Calculated properties

| crystal | space group | theory | calculated band gap [eV] |
|---|---|---|---|
| tetragonal Au₈Sn | I4/mmm | HSE03 | 0.00 |